Compound & Symmetry & Theory & Average phonon-limited current spin polarization [%] & max. current spin polarization P$_{max}$ over all directions (e–ph scattering only) [%] & Magnitude of the mean phonon-limited current spin polarization [%] & Lowest principal resistivity ρ$_{min}$ at 300 K (phonon scattering only) [μΩ·cm] \\
\hline
MnNi$_2$ & I4$_1$/amd & DFT-PBEsol & 68 & 87 & 68 & 7.68 \\
Pr2Co14Al3 & R-3m & DFT-PBEsol & 79 & 80 & 79 & 42.13 \\
CaCo$_2$As$_2$ & I4/mmm & DFT-PBEsol & -6 & 12 & 6 & 17.04 \\
Tl2Mn3Te6 & C2/m & DFT-PBEsol & 59 & 75 & 59 & 86.81 \\
Fe$_3$Co & P4/mmm & DFT-PBEsol & 77 & 80 & 77 & 4.83 \\